First-principles data

- HgNb$_{2}$O$_{6}$ (Pbcn, orthorhombic): hybrid DFT (HSE06) calculated direct gap E$_{g}$^dir 4.35 eV
- CaMg$_{5}$Bi$_{3}$ (P-3m1, trigonal): DFT (r2SCAN) mean atomic volume 29 A^3/atom